| formula | space group | case | experiment | functional | result |
|---|---|---|---|---|---|
| TlSbTe2 | R-3m | - | density = 7.34 g/cm³ (X-ray density) | r²SCAN+rVV10 | density 7.25 g/cm³; energy above competing phases -24 meV/atom; cohesive energy 2.78 eV/atom |
| ZrOsSb | F-43m, #216 | - | - | r²SCAN | energy of formation -0.47 eV per atom |
| Li<sub>4</sub>CoH<sub>4</sub> | I4/m, #87 | - | - | r²SCAN+rVV10 | density 2.06 g/cm³; energy above competing phases 126 meV/atom; cohesive energy 2.61 eV/atom; states at Fermi level 0.08 per eV per atom |
| TlCuI2 | I4/mcm | - | - | r²SCAN | electronic permittivity 6.86 |
| Sr<sub>2</sub>BiNbO<sub>6</sub> | P1, #1 | - | - | r²SCAN | net moment 0.00 μB per atom |
| K3NaBaSb2 | R3m | element: Ba | - | r²SCAN+rVV10, harmonic | root-mean-square displacement of Ba along one axis at 298 K by r2SCAN with dispersion forces 0.224 Å |
| Ba<sub>2</sub>MgCl<sub>6</sub> | Fm-3m, #225 | - | - | r²SCAN+rVV10 | net moment 0.00 μB per atom |
| LiSrAs | Pnma, #62 | - | - | HSE | theoretical least direct gap 1.71 eV; density 4.06 g/cm³; energy above competing phases -62 meV/atom |
| Li<sub>2</sub>Mg<sub>2</sub>In | R-3m, #166 | - | - | r²SCAN | volume 20.4 Å³ per atom |
| AuC<sub>4</sub>N<sub>3</sub> | P2<sub>1</sub>/m, #11 | - | - | r²SCAN, of the electrons alone | birefringence 0.612; refractive index 1.905 |
| HgICl | I212121 | - | - | r²SCAN+rVV10 | net moment 0.00 μB per atom |
| TlInCl<sub>2</sub> | Fm-3m, #225 | - | - | HSE | theoretical least direct gap 2.12 eV |
| InGe<sub>4</sub>SeI<sub>2</sub> | P-3m1, #164 | - | - | r²SCAN+rVV10 | theoretical least direct gap 0.51 eV |
| ZnSiSbAs | Cc, #9 | - | - | r²SCAN+rVV10 | net moment 0.00 μB per atom |
| calcium tellurite | P2<sub>1</sub>/c, #14 | - | - | DD-r²SCANH with spin-orbit coupling | theoretical band gap 5.41 eV |
| defect chalcopyrite cadmium indium telluride | - | - | smallest direct gap = 1.25 eV | HSE | theoretical least direct gap 1.66 eV |
| ordered SrI<sub>1.5</sub>Br<sub>0.5</sub> | P2<sub>1</sub>, #4 | - | - | r²SCAN+rVV10 | lowest optical vibration at Γ 28 cm⁻¹; highest vibration at Γ, with the longitudinal shift 168 cm⁻¹; mean frequency of the polar vibrations 53 cm⁻¹ |
| tellurium monoiodide | P-3m1, #164 | - | TeI (β, C2/m): density = 5.56 g/cm³ (single crystal) | vdW-DF-cx | density 5.58 g/cm³ |
| AlSeBr | Pnma, #62 | - | - | HSE | theoretical least direct gap 4.06 eV |
| Ra<sub>2</sub>ScSbO<sub>6</sub> | Fm-3m, #225 | - | - | G0W0 with spin-orbit coupling | theoretical band gap 5.59 eV |
| β-gallium selenide | - | - | density = 5.03 g/cm³ (hexagonal) | r²SCAN+rVV10 | density 5.02 g/cm³; energy above competing phases -90 meV/atom; cohesive energy 3.54 eV/atom |
| BaTiO3 | R3m | - | BaTiO3 (P4mm): electronic permittivity = 5.4 | r²SCAN | electronic permittivity by r2SCAN 2.54 |
| YAlGe | P6<sub>3</sub>/mmc, #194 | - | - | r²SCAN | energy of formation -0.65 eV per atom |
| In<sub>4</sub>GeSiS<sub>4</sub> | P-3m1, #164 | - | - | a calculation of effective masses (r²SCAN on HSE06's structure, without spin-orbit coupling) | hole mass in the lightest direction 0.36 mₑ; holes' distance to the next band at their edge 0.00 eV; electrons' least distance to the next band, among the states near their edge 0.11 eV; holes' least distance to the next band, among the states near their edge 0.00 eV; distance from the electrons' edge to the other spin's 0.00 eV; distance from the holes' edge to the other spin's 0.00 eV |
| ZrNiAl | P-62m | - | - | r²SCAN | theoretical band gap 0.00 eV |
| sodium tellurite | Cc, #9 | - | Na2TeO3 (P21/c): formation enthalpy = -1003 kJ/mol, or -1.733 eV/atom | r²SCAN | energy of formation -1.57 eV per atom |
| Tl3NbS4 | I-43m | - | - | G0W0@r²SCAN (with r²SCAN's spin-orbit coupling added) | theoretical least direct gap by G0W0 with spin-orbit coupling 3.20 eV; theoretical excess of the least direct gap over the band gap by G0W0 with spin-orbit coupling 0.17 eV |
| LiLuMgN<sub>2</sub> | P2/m, #10 | - | - | DD-r²SCANH with spin-orbit coupling | excess of the least direct gap over the band gap by DD-r2SCANH 0.21 eV |
| Zr<sub>2</sub>CN | P4/mmm, #123 | - | - | PBEsol, Reuss's bound at 300 K | Reuss bulk modulus at 300 K by PBEsol 246 GPa |
| LiMgH<sub>3</sub> | R3c, #161 | - | - | r²SCAN | static permittivity 10.0 |
| IrP2 | P21/c | - | optical gap = 1.1 eV (298 K) | HSE | theoretical band gap 1.17 eV |
| Ti2NH | P3m1 | - | - | r²SCAN | volume 9.6 Å³ per atom |